{"compound": "gaseous AsH(iPr)⁻", "system": "singlet, anion of: hydrido(isopropyl)arsenic", "method": "ωB97X-D3(BJ)", "E_ZPE [eV]": 2.717}
{"compound": "a-InGaZnO4 cooled at a rate of 270 × 10¹² K/s", "system": "Ga atom (bonded to 4 O; 3.36 Å from the defect) at interstitial H (charge +1; as a hydroxyl; nearest metals Ga at 2.3 Å, Ga at 2.5 Å, In at 3.2 Å, Ga at 3.4 Å and In at 3.5 Å)", "method": "HSE06 on r²SCAN geometries", "remark": "such values missed their lab check; a learned potential made the glass; includes a lasting rearrangement of the glass", "C_Q(⁷¹Ga) [MHz]": 21.3}
{"compound": "gas-phase reaction AlHMe2 + HF → AlHMeF + CH4", "method": "ωB97M(2)//PBE0-D3(BJ)", "remark": "not checked against measurements; the reactants first form a complex; the barrier from the reactants' complex may be much higher", "single-step enthalpy barrier at 298 K from separated reactants [kJ mol⁻¹]": -21.5}
{"compound": "the reaction Ti(CH2)* → Ti* + CH2* on N/Ti-terminated TiN(100)", "method": "optB88-vdW//rev-vdW-DF2", "remark": "the same calculation in rev-vdW-DF2 missed its lab check", "forward activation barrier from the adsorbed reactant [eV]": 1.88}
{"compound": "Lu3Cu4Si4", "space_group": "Immm", "system": "r2SCAN structure, axes a < b < c", "method": "LAK + Boltzmann transport with a constant mean free path", "remark": "the same calculation in r2SCAN missed its lab check; so anisotropic that a polycrystal's value can lie far from the mean", "n_H(295 K) from the magnitude of the mean Hall coefficient [×10²² cm⁻³]": 0.908, "Hall mobility at 295 K normalized to a 1 nm mean free path [cm²/Vs]": 2.44}
{"compound": "HfO2:(La,Nb) in the polar Pca2₁ phase, on 12.5% and 12.5% of cation sites respectively", "system": "cell and ions relaxed to zero stress, single Hf24La4Nb4O64 SQS cell", "method": "r²SCAN+rVV10", "Bader charge of La (average) [e]": 2.14, "Bader charge of Hf (average) [e]": 2.73, "Bader charge of Nb (average) [e]": 2.86, "Bader charge of O (average) [e]": -1.33}
{"compound": "SiH3(NiPr2) adsorbed on germanium (100)-(2×1) terminated with one H per dimer atom", "system": "not dissociated, surface concentration 0.78E14 cm-2", "method": "RPBE-D3//r²SCAN+rVV10", "remark": "not checked against measurements", "adsorption energy (negative if bound) [eV]": -0.44}
{"compound": "loss of one H atom from adsorbed CH2 to the surface, forming CH* and H*, on Al-terminated RuAl(100)", "method": "optB88-vdW//rev-vdW-DF2", "remark": "the same calculation in rev-vdW-DF2 missed its lab check", "forward activation barrier from the adsorbed reactant [eV]": 1.54}